Calculated properties

## Ag4CoCuW2 [P4/mmm, tetragonal], in the W2CoPt4Cu lattice
DFT-PBEsol results
density of states within about 0.2 eV of the Fermi energy: 1.074 states/eV per atom
spin polarization near the Fermi level: -23.13 %
largest atomic spin magnetic moment: 1.726 μB

## Cl6CsIrMg [P312, trigonal]
DFT (LDA) results
remark: doubtful: it includes the strain energy of another functional's geometry
formation energy per atom: -1.5 eV per atom

## NbW4Mo5 [P4/mmm]
DFT-PBEsol results
193 nm refractive index: 0.942

## B4BaNb [P6/mmm, hexagonal]
DFT-PBEsol results
density: 6.525 g/cm^3
mean nearest-neighbour distance: 2.120 Å
a-axis lattice constant: 3.125 Å
unit cell dimension c: 8.230 Å
average Ba-site bond length (12 nearest neighbors): 3.065 Å

## In7Pd3 [Im-3m, cubic]
MS2 results
computed bandgap energy: 0.0 eV

## BCaN3Sr2 [P4/mmm, tetragonal]
MACE-MPA-0 (machine-learned potential) results
elastic constant C44: 17.60 GPa
Poisson's ratio (Voigt–Reuss–Hill average): 0.331
polycrystalline longitudinal sound velocity: 5.502 km/s
aggregate shear-wave velocity VS: 2.765 km/s
Debye temperature (elastic): 358.9 K

## CuMnZn6 [P4/mmm, tetragonal], +1% biaxial strain parallel to (001)
OFR2 results
total magnetic moment per atom: 0.4 μB/atom

## Co4Sc5Sn [P4/mmm, tetragonal]
DFT-HSE06 results
remark: doubtful: it relaxed to a cell whose proportions differ from the given one's by over 8%
formation energy per atom: -0.5 eV per atom

## Ge6Pt7Zr4 [Im-3m, cubic]
PET-OMAD-S (machine-learned potential) results
formation energy per atom: -0.8 eV per atom

## CaO8SrY4 [Amm2, orthorhombic], +2.4% biaxial strain parallel to (001)
HSE06+BSE results
RI at 589 nm (incl. excitons): 2.050

## Mn6FeInO2 [Fm-3m], -1.2% biaxial strain in the (001) plane
SevenNet-0 (machine-learned potential) results
energy relative to the unstrained structure: 3.384 meV/atom
⟨σ∥⟩ (tension positive): -2.753 GPa

## AsISr2 [R-3m, rhombohedral]
rev-vdW-DF2 results
reciprocal of the direction-averaged inverse hole effective mass: 0.579 m₀
shear modulus (VRH average): 18.57 GPa
VRH-averaged elastic modulus E: 45.93 GPa
elastic constant C11: 58.64 GPa
elastic constant C12: 16.10 GPa

## Xe [Im-3m, cubic], shear strain of +3.6% between the [001] and [110] directions
r2SCAN+D3(BJ) results
remark: doubtful
reciprocal of the direction-averaged inverse hole effective mass: 1.567 m₀

## HfSe10Sn4 [P-3m1, trigonal], uniaxial [1-100] strain of -4.5%
rev-vdW-DF2 results
energy relative to the unstrained structure: 16.17 meV/atom
uniaxial stress (tension positive): -4.331 GPa

## Al2NAs [R-3m]
DFT-r2SCAN results
density: 3.856 g/cm^3
mean nearest-neighbour distance: 2.107 Å
a-axis lattice constant: 3.015 Å
unit cell dimension c: 46.90 Å
average N-site bond length (4 nearest neighbors): 1.904 Å

## AgBrMg2O6 [R3, rhombohedral]
DFT-r2SCAN results
remark: doubtful: the cell's symmetry or starting geometry may have kept it from a lower structure
computed bandgap energy: 0.0 eV